Simulation summary

Task: estimate the PBE result for Hf2TiN3 (hafnium titanium nitride) (C2/m, monoclinic) (+1.2% uniaxial strain along [001]).
Answer: lattice parameter along the a axis 13.74 angstrom, unit cell dimension b 3.149 angstrom, lattice parameter c 6.367 angstrom, D_calc 11.07 g/cm³, mean nearest-neighbor separation 2.194 angstrom and smallest first-neighbour distance of hafnium 2.193 angstrom